Simulation summary

gas-phase reaction HF + SiH(OSiH3)3 → H2 + SiF(OSiH3)3, second reactant: a molecular model of a hydride; surface modeled: silica; r2SCAN-D4//ωB97X-D3(BJ) (remark: not checked against measurements); activation enthalpy at 298 K (from separated reactants, singlet path): 90.2 kJ/mol
gas-phase oxidative addition MoCp2 + SiH4 → MoH(SiH3)Cp2; r2SCAN-D4//ωB97X-D3(BJ) (remark: the same calculation in ωB97M-V missed its lab check on activation energies; spin-contaminated); activation enthalpy at 298 K (from separated reactants, singlet path): 29.9 kJ/mol
gas-phase reaction C6H5NH2 + SiH(NH2)3 → H2 + Si(NH2)3(NHC6H5), second reactant: a molecular model of a hydride on nitride; surface modeled: silicon nitride; PBE0-D3(BJ)//ωB97X-D3(BJ) (remark: not checked against measurements); activation enthalpy at 298 K (from separated reactants, singlet path): 124.8 kJ/mol
gas-phase reaction SiH3(NHtBu) → SiH3(NH2) + Me2C=CH2; r2SCAN-D4//PBE0-D3(BJ) (remark: not checked against measurements); activation enthalpy at 298 K (one step): 263.9 kJ/mol